With r2SCAN, we obtain for W4Pt (space group #166) an electrical resistivity at 300 K of 37 uOhm cm.

With r2SCAN, we obtain for KAuS2 (space group #127) an average high-frequency dielectric constant of 5.971 and a long-wavelength index of refraction (isotropic average) of 2.444.

Calculations on NbTiGe (space group #139) with r2SCAN yield a phonon-limited in-plane resistivity ρab at 300 K of 19.86 uOhm cm, a phonon-limited resistivity along the c axis at 300 K of 56.53 uOhm cm, a λep of 0.317 and an electron mean free path at 300 K of 6.109 nm.

Calculations on ZrPt2S3Se3 (space group #156) with optB86b-vdW yield a computed VBM–CBM gap of 0.0 eV.

Calculations on Ta2Mo3 (space group #139) (using the W2Mo3 cell parameters) with r2SCAN yield a computed VBM–CBM gap of 0.0 eV.

Calculations on Ba2SrCaTe4 (space group Cmmm) with SevenNet-0 (machine-learned potential) yield a heat of formation of -1.7 eV/atom.

With r2SCAN, we obtain for wurtzite beryllium sulfide (-1% (0001) biaxial strain) (remark: without LO-TO splitting) an ω_max(Γ) of 613 1/cm.

With LDA (VWN), we obtain for Rh4Sn3Pb5 (space group #215) (remark: doubtful: it includes the strain energy of another functional's geometry) a mixing enthalpy with respect to Fm-3m RhSn2 and Fm-3m RhPb2 of 19.29 meV/atom.